Computed values

compound & symmetry & case & method & remark & result \\
\hline
Zr2TaNb2N5 & Imm2 & +1% uniaxial strain along [100] & DFT (PBE) & doubtful & energy relative to the unstrained cell 1.009 meV/atom \\
rutile germania & - & -2% biaxial strain in the (001) plane & DFT (PBEsol) & doubtful & energy relative to the unstrained cell 10.10 meV/atom \\
MoO7Sr3Ti & I4mm, tetragonal & +0.8% strain applied along the [100] axis & PET-OMat-S (machine-learned potential) & - & energy relative to the unstrained cell 0.431 meV/atom; uniaxial stress, positive in tension 1.214 GPa \\
Hf$_{2}$Zr$_{3}$VN$_{6}$ & C2 & +3% uniaxial strain along [010] & MACE-MPA-0 (machine-learned potential) & - & energy relative to the unstrained cell 9.277 meV/atom; uniaxial stress, positive in tension 8.490 GPa \\
ordered InP$_{0.25}$As$_{0.75}$ & Pmm2 & +1.2% biaxial strain in the (001) plane & DFT (PBE) & - & energy relative to the unstrained cell 1.557 meV/atom; mean in-plane stress, positive in tension 0.758 GPa \\
cotunnite hafnia & Pnma & -1.5% biaxial strain in the (100) plane & DFT (PBE) & - & energy relative to the unstrained cell 5.610 meV/atom; mean in-plane stress, positive in tension -6.105 GPa \\
ordered AlAs$_{0.5}$Sb$_{0.5}$ & R3m & +1.6% biaxial strain in the (10-10) plane & revPBE+D3(BJ) & - & energy relative to the unstrained cell 5.203 meV/atom; mean in-plane stress, positive in tension 2.029 GPa \\
gallium antimonide & - & -0.75% uniaxial strain along [110] & DFT (LDA) & - & energy relative to the unstrained cell 0.447 meV/atom; uniaxial stress, positive in tension -0.701 GPa \\
Na$_{2}$TaNbO$_{6}$ & P4/mmm & -1.5% biaxial strain in the (001) plane & DFT (PBEsol) & - & energy relative to the unstrained cell 9.349 meV/atom; mean in-plane stress, positive in tension -8.185 GPa \\
Co$_{2}$Ni$_{3}$Si$_{10}$ & Immm & +1.5% uniaxial strain along [100] & DFT (PBEsol) & - & energy relative to the unstrained cell 1.776 meV/atom; uniaxial stress, positive in tension 3.201 GPa \\
wurtzite aluminum antimonide & - & -2.25% uniaxial strain along [0001] & PET-OMat-S (machine-learned potential) & - & energy relative to the unstrained cell 4.443 meV/atom; uniaxial stress, positive in tension -2.126 GPa \\
Ba$_{2}$ZrTiO$_{6}$ & P4/mmm & +4.5% uniaxial strain along [001], other dimensions held & PET-OMat-S+D3(BJ) (machine-learned potential) & - & energy relative to the unstrained cell 13.36 meV/atom; uniaxial stress, positive in tension 5.439 GPa \\
Ca$_{5}$CdO$_{6}$ & Cm & +1.5% uniaxial strain along [100], other dimensions held & DFT (PBEsol) & - & energy relative to the unstrained cell 1.889 meV/atom; uniaxial stress, positive in tension 2.519 GPa \\
Ti$_{6}$AlSiC$_{4}$ & P$\bar{6}$m2 & +1% uniaxial strain along [1-100] & PET-OMat-S (machine-learned potential) & - & energy relative to the unstrained cell 1.074 meV/atom; uniaxial stress, positive in tension 2.802 GPa \\
niobium arsenide & I4$_{1}$md & +1.2% uniaxial strain along [001] & TPSS & - & energy relative to the unstrained cell 1.174 meV/atom; uniaxial stress, positive in tension 1.809 GPa \\
Ti$_{4}$In$_{2}$CN & P$\bar{3}$m1 & +3% uniaxial strain along [11-20], other dimensions held & MACE-MPA-0 (machine-learned potential) & - & energy relative to the unstrained cell 10.19 meV/atom; uniaxial stress, positive in tension 7.049 GPa \\
TiSi$_{2}$O$_{6}$ & C222 & -2.4% uniaxial strain along [010], other dimensions held & DFT (PBE) & - & energy relative to the unstrained cell 4.398 meV/atom; uniaxial stress, positive in tension -3.316 GPa \\
Ge9SnSi2 & Cm & +4.5% uniaxial strain along [010] & DFT (PBEsol) & - & energy relative to the unstrained cell 16.32 meV/atom; uniaxial stress, positive in tension 4.735 GPa \\
Ga$_{2}$AlSb$_{3}$ & I$\bar{4}$m2 & -3% biaxial strain in the (001) plane & MACE-MPA-0 (machine-learned potential) & - & energy relative to the unstrained cell 11.81 meV/atom; mean in-plane stress, positive in tension -2.149 GPa \\
ordered Ta$_{0.5}$Nb$_{0.5}$P & Imm2 & +2% biaxial strain in the (001) plane, other dimensions held & PET-MAD-S 1.6 (machine-learned potential) & - & energy relative to the unstrained cell 16.18 meV/atom; mean in-plane stress, positive in tension 7.922 GPa \\
TiSi3O8 & P3m1 & +4.5% biaxial strain in the (10-10) plane & rigid-ion Morse (force field) & - & energy relative to the unstrained cell 42.77 meV/atom; mean in-plane stress, positive in tension 8.116 GPa \\
zinc sulphide & R3m & +3% shear strain between [11-20] and [0001] & Stillinger-Weber (force field) & - & energy relative to the unstrained cell 1.172 meV/atom; shear stress 0.644 GPa \\
cesium fluorosilicate & Fm$\bar{3}$m & -2% uniaxial strain along [111] & DFT (LDA) & - & energy relative to the unstrained cell 0.614 meV/atom; uniaxial stress, positive in tension -0.522 GPa \\
IrPtCu9Al & Imm2 & -4.5% biaxial strain in the (001) plane & MACE-MPA-0 (machine-learned potential) & - & energy relative to the unstrained cell 23.91 meV/atom; mean in-plane stress, positive in tension -7.949 GPa \\